Calculated properties

1. tetragonal niobium trialuminide (space group No. 139), D022 structure, under a constant hydrostatic pressure of 8 GPa, in tension along [001], other stresses relaxed, stress and strain counted from the hydrostatic state: r2SCAN meta-GGA distance between the Nb-Al neighbours that the load stretches most (at 12.5% tensile strain) 3.009 Å, distance between the Nb-Al neighbours that the load stretches most (at 15% tensile strain) 3.049 Å, distance between the Nb-Al neighbours that the load stretches most (at 17.5% tensile strain) 3.089 Å